Calculated properties

Formula & Space group & System & Functional & Remark & Calculated VBM–CBM gap [eV] & lab value \\
\hline
CdSnO2 & P4mm & at 1 GPa & PBE0@PBE & - & 1.6 & - \\
KLaZr2O6 & I-42m & at 4.5 GPa & PBEsol+D3(BJ) & - & 3.9 & - \\
Hf2Sn2Se3S5 & Cm & +4.5% shear strain between [010] and [100] & HSE & doubtful: the step to a band edge, which was taken from another method's bands, may not hold here & 0.0 & - \\
TlCl & Fm-3m, no. 225 & uniaxial strain ε = +2.25% along [001] & HSE06@PBE & - & 3.3 & unstrained TlCl (Pm-3m): band gap 3.22 eV (indirect) \\
LaYO3 & P3m1, no. 156 & - & DFT-LDA & - & 4.0 & - \\
PbBi & P4/mmm, no. 123 & at the lattice parameters of NaBi & GGA-PBE & - & 0.0 & - \\
VMoN2 & P-6m2, no. 187 & -0.5% biaxial strain parallel to (0001) & GGA-PBEsol & - & 0.0 & - \\
YScCl6 & R3 & - & revPBE & - & 3.9 & - \\
TiRuIr2Si8 & P2/m, no. 10 & 4 GPa & SCAN & - & 0.0 & - \\
NbMoS4 & P-6m2, no. 187 & 1.5 GPa & GFN1-xTB (tight binding) & - & 0.0 & - \\
SiO2 & Ama2 & -2% biaxial strain in the (100) plane & GLLB-SC & - & 10.1 & unstrained SiO2 (phase not stated): band gap 9.0 eV (indirect) \\
Mo3ReS8 & P-6m2 & -4.5% uniaxial strain along [1-100] & DFT-LDA & - & 0.0 & - \\
SrZrCu4Si4 & P4mm, no. 99 & - & DFT-LDA & - & 0.0 & - \\
perovskite-type RbNbO3 & Amm2 & - & r²SCAN & - & 2.6 & - \\
Hg2AsF & R3m, no. 160 & - & RPBE & - & 0.0 & - \\
Sn2GeSiO8 & Pm, no. 6 & +0.75% biaxial strain parallel to (001) & GW (G0W0 from PBE) & - & 3.2 & - \\